Calculated properties

When lone Ru atom on a substrate-free pristine hexagonal bilayer SiO2 membrane is calculated with RPBE on r²SCAN+rVV10 geometries (remark: not checked against measurements), the activation energy for penetration of the sheet from the site where it lands is 0.41 eV. We ran HSE06+rVV10 on r²SCAN+rVV10 geometries on one Au atom on suspended graphene containing a single C vacancy (remark: not checked against measurements) and found that its activation energy for penetration of the sheet from the site where it lands is 2.52 eV. When Sr adatom on free-standing 1H-MoS2 monolayer with a MoS_3 vacancy cut from the upper face, one Mo removed with three of its S neighbours is calculated with RPBE on r²SCAN+rVV10 geometries (remark: not checked against measurements; leaving the opening costs more), the permeation barrier through the sheet from the upper side, relative to the adsorption site where the atom lands is 2.14 eV and the bottom-to-top penetration barrier (Eb) from the as-landed adsorbed state is 2.17 eV. We ran RPBE on r²SCAN+rVV10 geometries on one Ni atom on free-standing pristine graphene, at 6% biaxial tension (remark: not checked against measurements) and found that its activation energy for penetration of the sheet from the site where it lands is 3.45 eV. We ran rev-vdW-DF2 on r²SCAN+rVV10 geometries on isolated In atom on a suspended pristine GaS monolayer (remark: not checked against measurements) and found that its activation energy for penetration of the sheet from the site where it lands is 3.30 eV. When one Na atom on free-standing pristine monolayer 1T-HfSe2 is calculated with HSE06+rVV10 on r²SCAN+rVV10 geometries (remark: not checked against measurements; may not be converged), the activation energy for penetration of the sheet from the site where it lands is 4.62 eV. When a single Pd atom adsorbed on unsupported monolayer h-BN with an O-substituted B vacancy (3 rim sites occupied by O) is calculated with rev-vdW-DF2 on r²SCAN+rVV10 geometries (remark: not checked against measurements), the activation energy for penetration of the sheet from the site where it lands is 2.25 eV. When single Ga atom on suspended single-layer 1T-PtSe2 with one V_Se in the top face is calculated with r²SCAN+rVV10 (remark: not checked against measurements; may not be converged; from below, a trap on the path costs more to leave; leaving the opening costs more), the permeation barrier through the sheet from the upper side, relative to the adsorption site where the atom lands is 1.85 eV and the bottom-to-top penetration barrier (Eb) from the as-landed adsorbed state is 0.39 eV.